Simulation summary

1. TiK₃RbS₄ (R3m, #160): DFT-HSE06 calculated energy band gap 3.68 eV
2. AgTaS$_{3}$ (Cmcm): DFT-HSE06 calculated energy band gap 0.30 eV
3. LiNiBeSi (F$\bar{4}$3m): DFT-r2SCAN calculated energy band gap 0.00 eV
4. Na4H2O (R-3m): rev-vdW-DF2 calculated energy band gap 2.95 eV
5. Na$_{2}$FeAgAs$_{2}$ (P$\bar{4}$m2): DFT-HSE06 calculated energy band gap 0.53 eV
6. KSmCu$_{2}$As$_{2}$ (P$\bar{3}$m1): DFT-r2SCAN (remark: 4f levels left out) calculated energy band gap 0.00 eV
7. MgCd$_{4}$Se$_{5}$ (I$\bar{4}$): DD-r²SCANH with spin-orbit coupling calculated energy band gap 2.28 eV
8. VP$_{4}$ (C2/c): DFT-PBEsol calculated energy band gap 0.00 eV
9. CsSnAs$_{3}$O$_{6}$ (R3): G0W0 with spin-orbit coupling calculated energy band gap 5.50 eV
10. Cs$_{2}$NaSbF$_{6}$ (Fm$\bar{3}$m): DFT-HSE06 calculated energy band gap 5.46 eV
11. CuInSnTe4 (I-4): DFT-HSE06 calculated energy band gap 0.58 eV
12. Lu$_{2}$CCl$_{2}$ (P3m1): DFT-HSE06 calculated energy band gap 1.77 eV